{"compound": "TiNbSi3Sb(100) slab", "space_group": "Cmcm", "method": "PET-MAD, on structures that it relaxed and DFT didn't", "remark": "on (100), nearest to Nb", "MLIP activation barrier Ea for dissociation of adsorbed H2 at MLIP-optimized geometries [eV]": 0.18, "energy of the H2 dissociation transition state, optimised and evaluated with a machine-learned interatomic potential [eV]": -0.35, "E_ads(dissociated H2, adjacent fragments, MLIP//MLIP) [eV]": -1.16}